Computed values

crystal & system & functional & remark & result \\
\hline
NbF$_{5}$ + CH$_{3}$OH → Nb(CH$_{3}$O)F$_{4}$ + HF (gas-phase protonolysis) & - & r²SCAN-D4//ωB97X-D3(BJ) & the same calculation in ωB97M-V missed its lab check on activation energies; the saddle lies below the separated products & activation enthalpy at 298 K (from separated reactants, singlet path) -12.3 kJ/mol \\
the gas-phase ligand exchange MoO2Br2 + SiH2Cl2 → MoH(O)2Br + SiHBrCl2 & - & PBE0-D3(BJ)//ωB97X-D3(BJ) & not checked against measurements & activation enthalpy at 298 K (from separated reactants, singlet path) 93.1 kJ/mol \\
gas-phase reaction MoOCl4 + SiF(OSiH3)3 → MoOCl3F + SiCl(OSiH3)3 & second reactant: a molecular model of a fluoride; surface modeled: silica & PW6B95-D3(BJ)//ωB97X-D3(BJ) & not checked against measurements & activation enthalpy at 298 K (from separated reactants, singlet path) 77.2 kJ/mol \\
gas-phase reaction GeH3(OEt) → GeH3(OH) + C2H4 & - & r²SCAN-D4//PBE0-D3(BJ) & not checked against measurements & activation enthalpy at 298 K (one step) 243.8 kJ/mol \\
gas-phase protolysis CoCp(CO)2 + N2H4 → Co(NH2NH)(CO)2 + CpH & - & PBE0-D3(BJ)//ωB97X-D3(BJ) & the same calculation in ωB97M-V missed its lab check on activation energies & activation enthalpy at 298 K (from separated reactants, singlet path) 132.9 kJ/mol \\
gas-phase reaction Al(C2H5)F2 → AlHF2 + C2H4 & - & CCSD(T)//PBE0-D3(BJ) & the same calculation in ωB97M-V missed its lab check on main-group barriers & activation enthalpy at 298 K (one step) 168.7 kJ/mol \\
the gas-phase abstraction SiHCl3 + CH3 → SiHCl2 + CH3Cl & - & PW6B95-D3(BJ)//ωB97X-D3(BJ) & the same calculation in ωB97M-V missed its lab check on activation energies & activation enthalpy at 298 K (from separated reactants, doublet path) 120.0 kJ/mol \\
the gas-phase reaction MoOF4 + SiH(OSiH3)3 → MoH(OSi(OSiH3)3)F4 & second reactant: a molecular model of a hydride; surface modeled: silica & r²SCAN-D4//ωB97X-D3(BJ) & not checked against measurements & activation enthalpy at 298 K (from separated reactants, singlet path) 101.3 kJ/mol \\